DFT results

When C₁₆H₃₄N₆O₄S₂ (P1̄, #2) is calculated with r2SCAN with spin–orbit coupling, the spin splitting ΔEVB is 0.00 meV, the valence-band spin-splitting coefficient α is 0.00 eV Å, the spin splitting of the conduction band is 0.00 meV and the SOC-induced spin-splitting parameter α (conduction band) is 0.00 eV Å.